Simulation summary

compound, case, method, remark, oxygen-17 quadrupolar coupling C_Q [MHz]
"InGaZnO₄ (amorphous, low density, 4.75 g/cm³)", "O atom (bonded to 1 In, 1 Ga and 2 Zn at 1.91 to 2.14 Å), sample 2, generated by quenching, no defect introduced", r2SCAN with semicore states, "such values missed their lab check; a learned potential made the glass; the sign means little, as η is near 1", -1.36